First-principles data

Ni₂MnIn in Fm-3m, (110)-oriented surface, film 6.4 angstroms in thickness | DFT (PBE) | magnetic moment per atom 1.08 Bohr magnetons per atom
L12 Ni₃Fe in Pm-3m | vdW-DF-cx | magnetic moment per atom 1.19 Bohr magnetons per atom [experiment: saturation moment per atom = 1.2 μB (Cu3Au type, ordered, approximate)]
half-Heusler VFeSb, (110)-oriented surface, film 6.1 angstroms in thickness | DFT-LDA | magnetic moment per atom 0.00 Bohr magnetons per atom
FeCo₂, (0001)-oriented film, thickness ≈ 12 Å, indexed as {111} in the underlying cubic cell, Pt substituted for the outermost Co | DFT (PBE) | magnetic moment per atom 1.56 Bohr magnetons per atom
L21 Ni₂MnSn, (110)-oriented surface, film 6.3 angstroms in thickness | DFT (PBEsol) | magnetic moment per atom 1.10 Bohr magnetons per atom
B2 MnPd, (110)-oriented surface, film 13.0 angstroms in thickness | DFT (PBEsol) (remark: not the ground state) | magnetic moment per atom 2.23 Bohr magnetons per atom
PdNi in R-3m, (10-10)-oriented surface, film 4.6 angstroms in thickness | PW91 | magnetic moment per atom 0.54 Bohr magnetons per atom
Fe2CoNi in Pmmm, (110) surface, 8.2 Å film | RPBE | magnetic moment per atom 1.97 Bohr magnetons per atom